Computed values

InAg2Te3 [P-1, No. 2], ISPIN = 1; r2SCAN+rVV10; mean atomic volume 31 Å³ per atom